Formula  Space group  System  Method  Tunnel current density J<sub>tun</sub> at a reverse voltage of 0.3 V [log₁₀ of A/cm²]  Zero-bias specific tunnel resistance [log₁₀ of Ω cm²]  Tunnel diode peak current density J<sub>P</sub> [log₁₀ of A/cm²]
ZnCd<sub>3</sub>Ge<sub>2</sub>Si<sub>2</sub>As<sub>8</sub>  P-4, tetragonal  donors: 10, acceptors: 10, bias: 0.3  Kwant, on bands from HSE06 with spin-orbit coupling  6.4  -6.6  5.4
chalcopyrite SnMgAs<sub>2</sub>  -  donors: 5, acceptors: 5, bias: 0.3  Kwant, on bands from HSE06 with spin-orbit coupling  5.1  -5  3.5
GeSiHI  P3m1, trigonal  donors: 10, acceptors: 10, bias: 0.3  Kwant, on bands from HSE06 with spin-orbit coupling  6.1  -6.1  4.5
CdGaAsS  R3m  donors: 5, acceptors: 5, bias: 0.3  Kwant, on bands from HSE06 with spin-orbit coupling  5.3  -5.4  4
GaInTeSe  R3m, rhombohedral  donors: 5, acceptors: 5, bias: 0.3  Kwant, on bands from HSE06 with spin-orbit coupling  5.5  -5.5  4